Computed values

At the PBEsol level, the (100) surface of YNi2P2 in I4/mmm (5.7 Å film) shows a workfunction of 4.08 eV.